We ran r2SCAN ΔSCF on r2SCAN+rVV10 geometries on a surface Ti atom (bonded to 8 Si, and to F of the adsorbate; 0.1 Å above the adsorbate-free surface's top heavy atom; one of 3 alike) beside reacted ClF3 (split into Cl (on Ti) and 3 × F (on Ti)) on clean (001)-oriented C54 TiSi2 surface (at a coverage of 0.64/nm²) (remark: its lab check passed, but had no case like this; the thin slab distorts; the surface is metastable, as it has a lower form; its calibration, in a metal, may not carry over; other products may be lower) and found that its Ti 2p3/2 XPS peak position on a Fermi-referenced binding-energy scale calibrated with one measured line is 454.55 eV.
We ran RPBE ΔSCF on r2SCAN+rVV10 geometries on a surface Ti atom (bonded to 5 N, and to N of the adsorbate; 0.2 Å above the adsorbate-free surface's top heavy atom) beside the adsorbed product of the step Hf(NEtMe)4 → Hf(NEtMe)3* + NEtMe* on pristine TiN (100) facet (at a coverage of 0.86/nm²) (remark: its lab check passed, but had no case like this; its calibration, in a metal, may not carry over; the product may have lower forms) and found that its Ti 2p3/2 XPS peak position on a Fermi-referenced binding-energy scale calibrated with one measured line is 455.19 eV.
We ran PBEsol ΔSCF on r2SCAN geometries on a Ti atom (bonded to 3 O at 1.99 to 2.10 Å and 3 N at 2.10 to 2.21 Å; 4.0 Å from the defect's centre; 0.4 Å outside the electrode's outer plane) at Al on N's site (in the electrode's outer plane) in a stack of monoclinic HfO2(010) slab contacted on both sides by TiN(001), with a surplus of 7.5 O atoms nm⁻² (remark: atoms' shifts narrowly missed their lab check; one small model of the interface; includes a wider rearrangement of the stack; atoms move off their sites) and found that its Fermi-level-referenced Ti 2p3/2 binding energy (calibrated with one measured line) is 456.60 eV, its Ti 2p XPS peak shift on the binding-energy scale, measured from the mean position inside the defect-free electrode is 1.02 eV, its ΔE_init(Ti 2p) relative to the mean binding energy inside the electrode of the defect-free cell is 1.04 eV and its screening contribution to the Ti 2p binding-energy shift, referenced to the average inside the electrode of the defect-free stack is -0.02 eV.
When bare anatase TiO2(101) is calculated with HSE06 ΔSCF on r2SCAN+rVV10 geometries (remark: its calibration, in a metal, may not carry over), the binding energy Eb of the 2p3/2 level of interior titanium approximately 6 Å deep (with respect to the vacuum level, aligned to one measured peak) is 463.70 eV.